Within r2SCAN+rVV10, an isolated slab of 6 cation layers cleaved from bulk rutile SnO2 (P42/mnm) along the (110) plane (unpassivated slab, 2×1 in-plane supercell, 2 In in place of Sn and 1 missing O per 43 Å², dopants in the second cation plane) (remark: not checked against measurements) is found to have a solution energy (taking up bixbyite In2O3 and giving off rutile SnO2) of 1.122 eV per In and a change in vacuum-level offset upon doping (face nearer the dopants minus far face) of -0.03 eV.